DFT results

amorphous In-Ga-Zn oxide (In:Ga:Zn = 3:1:1), O atom (bonded to 3 In; 2.73 Å from the defect) at interstitial H (charge -1; as H on metal; nearest metals In at 1.8 Å, In at 1.9 Å, In at 3.1 Å, In at 3.3 Å and Ga at 3.4 Å)
functional: r2SCAN
remark: not checked against measurements; a learned potential made the glass; usually not the lowest form at this charge; without the cell's charged background, about 0.2 eV higher per unit of positive charge; with the core hole its sign may differ
initial-state O 1s core-level binding energy shift relative to the O average in the defect-free film: -0.72 eV
O 1s binding energy shift in the initial-state approximation, relative to the same atom without the defect: -0.41 eV

F-covered Au(100) at a coverage of 17.8 F atoms/nm², starting from the clean surface, 1.34 nm² cell
functional: rev-vdW-DF2//r²SCAN+rVV10
remark: a rebuilt layer, which a real surface needn't reach; r2SCAN+rVV10 missed its lab check on level shifts
electron work function: 7.96 eV
work function shift with respect to the unmodified surface: 2.65 eV

W-site K in amorphous W₆₄B₂₀N₁₆, mean over sites
functional: r2SCAN
remark: not checked against measurements; a learned potential made the glass; only 1 site gave a value; sites were chosen for an easy hop of the host's atom
solute–vacancy binding energy for an adjacent W vacancy (positive = attraction): 1.32 eV

wurtzite aluminium nitride (space group P6₃mc, No. 186), native N interstitial adjacent to Sc incorporated on the Al sublattice, charge +1, spin 1, about Cs symmetry, nucleus: Al with 4 N at 1.86 to 1.94 Å, 4.41 Å from the atom with the most spin
functional: PBEsol on HSE06 geometries
remark: the isotropic part lacks core polarization
²⁷Al isotropic hyperfine coupling constant: 4.08 MHz
²⁷Al dipolar hyperfine coupling b (A∥ = a_iso + 2b): 0.65 MHz

the reaction H2* → 2 H* on Mo(110) precovered with 2.3 acac per nm², 1.75 nm² cell, acac: acetylacetonate
functional: harmonic transition-state theory on r²SCAN+rVV10//rev-vdW-DF2
remark: the same calculation in rev-vdW-DF2 missed its lab check on clean surfaces' barriers; the layer has a lower arrangement that the search missed
log10 of the forward rate coefficient in s⁻¹ at 200 °C: 12.4
log10 of the forward rate coefficient in s⁻¹ at 300 °C: 12.6
log10 of the forward rate coefficient in s⁻¹ at 400 °C: 12.7
log10 kb (s⁻¹ per site, unit coverages) at 300 °C: 3.0
log10 of the reactive sticking coefficient at 300 °C, neglecting site blocking by the layer: 0.0

ferroelectric LiNbO3 (space group R3c), interstitial Ag
functional: r²SCAN with HSE06 band edges
remark: a further charge may be stable; a lower state may be missing
minimum stable charge state: 0.00 e

reaction AlH3(N(CH3)3)* → AlH3* + N(CH3)3* on Al/Sc-terminated Al3Sc(111) precovered with 3.0 (Cp) per nm², 2.03 nm² cell
functional: harmonic transition-state theory on RPBE//rev-vdW-DF2
remark: may include a further rebuilding of the surface; no saddle was found on the path; may be too fast, as any rise to the separated fragments isn't counted
log10 of the reactive sticking coefficient at 300 °C, neglecting site blocking by the layer: -7.0

the aqueous cleavage of the Ti-N bond of Ti(NH2)3-NHTi(NH2)3 (a cluster model of a nitrogen-rich nitride of Ti) by H3PO4, 3 further explicit waters, etchant at 1 mol/L, an alternative to the lowest path found, a path on which the metal first binds the new group
functional: ωB97M-V/SMD//B3LYP-D4
remark: this method missed its lab check; the metal has fewer neighbors than in many solids, so may react far more easily than its film; the metal may hold too few waters; ωB97M-V's barriers on metals are below measured ones; forms with a further bridge, which can be much lower, were left out
ΔG‡ at 25 °C (maximum rise in G from the reactants or any prior minimum): 58.6 kJ mol⁻¹